Computed values

1. rhodium silicide in Pnma, orthorhombic, He in an interstitial position, most stable position, He coordination: 4 Si + 5 Rh: r2SCAN vibrational energy ħω of He in the fixed host (lowest of three modes) 74 meV, vibrational energy ħω of He in the fixed host (middle of three modes) 89 meV, vibrational energy ħω of He in the fixed host (highest of three modes) 98 meV